Computed values

Al-site Ni at the [001] symmetric tilt Σ5 (310) boundary in the L1₂ intermetallic Al3Sc, Al substitutional site, 0.9 Å off the boundary plane, 1 solute/1.06 nm²
functional: r²SCAN
remark: not checked against measurements
impurity segregation energy with respect to a substitutional lattice site in bulk Al3Sc (negative if bound): -1.19 eV